Computed values

crystal; case; method; remark; mean length of its Hf-O bonds to the surface (before the kick) [Å]; mean length of its Hf-F bonds to the surface (before the kick) [Å]; length of its F-Hf bond to the surface (before the kick) [Å]; Hf-F bond length within the group (before the kick) [Å]; total Bader charge of the group (before the kick) [e]; Bader charge of the kicked Hf (before the kick) [e]
a-HfO2 with each replaced O exchanged for 2 F, 2.5 per nm², starting from the bare surface; recoil ejection of HfF from the surface, kick along the outward normal to the group HfF as a whole with ligands that it shared with its neighbours, which has 3 Hf-O, 3 Hf-F and 1 F-Hf bonds to the surface and whose Hf lies 2.83 Å below the highest atom, 1.19 nm² cell at 0 K; r²SCAN; a learned potential made the glass; 1.99; 2.31; 2.21; 2.14; 1.93; 2.68